Formula & Space group & Case & Method & Remark & Result \\
\hline
a rearranged form of bare C54-TiSi2(001), after adsorbing 0.6 F per nm² & - & 1.57 nm² cell & rev-vdW-DF2//r²SCAN+rVV10 & a rebuilt layer, which a real surface needn't reach & work function Φ 4.62 eV; ΔΦ relative to the unmodified surface 0.04 eV \\
reaction Ni(iPr-dad)2* → Ni(iPr-dad)* + iPr-dad* on Ni/Si-terminated NiSi(111) precovered with 3.9 Cl per nm² & - & 1.54 nm² cell, iPr-dad: 1,4-diisopropyl-1,4-diazabutadiene & rev-vdW-DF2 & this method missed its lab check on clean surfaces' barriers; the search may have missed a lower arrangement of the layer; the clean surface's value is doubtful; it binds differently on the clean surface & transition-state energy relative to that on the clean surface, both referenced to the gas phase 1.94 eV \\
HF adsorbed on Al/Ru-terminated RuAl(110) & - & - & detailed balance with unit sticking on RPBE//rev-vdW-DF2 & the same calculation in rev-vdW-DF2 missed its lab check on binding energies & log₁₀ of the desorption rate coefficient in s⁻¹ at 200 °C 13.6; log₁₀ of the desorption rate coefficient in s⁻¹ at 300 °C 13.5; log₁₀ of the desorption rate coefficient in s⁻¹ at 400 °C 13.5 \\
gallium antimonide & F-43m & stretched along [111] with all other stress components relaxed to a constant 8 GPa hydrostatic pressure, stress and strain in excess of their hydrostatic values & r²SCAN & - & ε_trans (⊥ load, ⊥ [1-10]) at ε_axial = +15% -3.0 %; ε_trans (⊥ load, ⊥ [1-10]) at ε_axial = +17.5% -3.5 %; ε_trans (⊥ load, ⊥ [1-10]) at ε_axial = +20% -4.3 %; ε_trans (⊥ load, ⊥ [1-10]) at ε_axial = +22.5% -5.0 %; ε_trans (⊥ load, ⊥ [1-10]) at ε_axial = +25% -6.3 % \\